Computed values

According to r2SCAN+rVV10, alpha-NaAlO2 has a bulk elastic modulus of 154 GPa.
According to r2SCAN+U, K2MgNiF6 (P4/mmm) has a bulk elastic modulus of 82 GPa.
According to r2SCAN, Co6Ge2Si (Amm2) has a bulk elastic modulus of 195 GPa.
At the r2SCAN level, lammerite (Cu3(AsO4)2) (P2_1/c) shows a bulk elastic modulus of 110 GPa.
At the r2SCAN level, TmPd6Si4 (P-6m2) shows a bulk elastic modulus of 174 GPa.
According to r2SCAN, Mn2AgZn9 (P4/mmm) has a bulk elastic modulus of 97 GPa.
According to r2SCAN, ZrPdCu (I4mm) has a bulk elastic modulus of 153 GPa.
According to r2SCAN+rVV10, hexagonal WC (P-6m2) has a bulk elastic modulus of 410 GPa. Experiment gives it a bulk modulus of 439 GPa (hexagonal).
At the r2SCAN level, CaPd2Cu (I4/mmm) shows a bulk elastic modulus of 100 GPa.
At the r2SCAN level, YFe4Al8 (I4/mmm) shows a bulk elastic modulus of 118 GPa.
According to r2SCAN, 1212-type TlSr2YCu2O7 has a bulk elastic modulus of 131 GPa.
According to r2SCAN+rVV10, BaZr(AsO4)2 (C2/m) has a bulk elastic modulus of 53 GPa.
At the r2SCAN+U level, Na4Mn2Si3O10 (C2/c) shows a bulk elastic modulus of 82 GPa.
At the r2SCAN level, Bi2In4O9 (Pbam) shows a bulk elastic modulus of 75 GPa.
At the r2SCAN+rVV10 level, Cs2W(O2)4 (P2_1/c) shows a bulk elastic modulus of 25 GPa.
At the r2SCAN level, V8Ga (I4/mmm) shows a bulk elastic modulus of 153 GPa.
According to r2SCAN, ordered YTe0.25Se0.75 (P6_3/mmc) has a bulk elastic modulus of 78 GPa.
At the PBEsol level, Ce3AlN (Pm-3m) shows a bulk elastic modulus of 79 GPa.
According to r2SCAN, BaIr2Zn2 (I4/mmm) has a bulk elastic modulus of 104 GPa.
At the r2SCAN level, HgAl2S4 (Fd-3m) shows a bulk elastic modulus of 88 GPa.
According to r2SCAN, ZrCd (P4/nmm) has a bulk elastic modulus of 87 GPa.
At the r2SCAN+rVV10 level, Sr3Sc4O9 (R3) shows a bulk elastic modulus of 137 GPa.
At the r2SCAN+rVV10 level, Cu2CdSiTe2Se2 (Fmm2) shows a bulk elastic modulus of 62 GPa.
According to r2SCAN+rVV10, LiZnN (F-43m) has a bulk elastic modulus of 132 GPa.